Calculated properties

A (110) slab of Al1 Co1 Ti1 (#63) (film 10.9 angstroms in thickness) was studied in optB86b-vdW (remark: doubtful: it includes the strain energy of another functional's geometry), where its surface energy equals 2.50 J/m².

Within MACE-MPA-0 (machine-learned potential), a (110) slab of Al1 Co3 (#225) (film 7.9 angstroms in thickness) is found to have a surface energy of 2.03 J/m².

Within r²SCAN, a (11-20) slab of As2 Ir1 La1 (#166) (film 6.1 angstroms in thickness) is found to have a surface energy of 1.22 J/m².

A (11-20) slab of C1 Sn1 Ta1 Zr1 (#164) (film 8.2 angstroms in thickness) was studied in vdW-DF-C09 (remark: doubtful: it includes the strain energy of another functional's geometry), where its surface energy equals 2.41 J/m².

Within PET-OMat-S (machine-learned potential), the (110) surface of NbRuNiAl (F-43m) (8.6 Å film) is found to have a surface energy of 1.83 J/m².

A (10-11) slab of Ir6 Nb7 (#166) (film 4.5 angstroms in thickness) was studied in PBEsol, where its surface energy equals 2.99 J/m².

Within EAM (force field), a (110) slab of Ag7 Cu1 (#123) (film 6.1 angstroms in thickness) is found to have a surface energy of 0.96 J/m².

A (001) slab of Mg5 Pt2 (#15) (film 11.2 angstroms in thickness) was studied in HSE06 (remark: doubtful: it includes the strain energy of another functional's geometry), where its surface energy equals 1.28 J/m².

Within r²SCAN, a (010) slab of Al3 Cu2 Hf1 Ni1 Sc2 (#38) (film 6.0 angstroms in thickness) is found to have a surface energy of 1.90 J/m².

Within r2SCAN+SOC, a (110) slab of Mo2 Ru1 V3 (#123) (film 8.5 angstroms in thickness) (remark: doubtful: it includes the strain energy of another functional's geometry) is found to have a surface energy of 2.92 J/m².

Within AM05, a (11-20) slab of Co3 Cu3 Pt1 (#160) (film 6.4 angstroms in thickness) (remark: doubtful: it includes the strain energy of another functional's geometry) is found to have a surface energy of 2.47 J/m².

A (001) slab of Nb4 Ta1 (#87) (film 9.8 angstroms in thickness) was studied in LDA (remark: doubtful: it includes the strain energy of another functional's geometry), where its surface energy equals 2.68 J/m².

Within r²SCAN, a (11-20) slab of Al1 N1 Zr2 (#166) (film 9.6 angstroms in thickness) is found to have a surface energy of 1.89 J/m².

The (101) surface of YScCu (P4/nmm) (11.1 Å film) was studied in PBEsol, where its surface energy equals 1.35 J/m².

A (11-20) slab of Ba1 Cl6 In1 Li1 (#149) (film 6.6 angstroms in thickness) was studied in PBEsol, where its surface energy equals 0.15 J/m².

A (110) slab of half-Heusler ScNiSb (#216) (film 12.8 angstroms in thickness) was studied in PET-OMat-S (machine-learned potential), where its surface energy equals 1.33 J/m².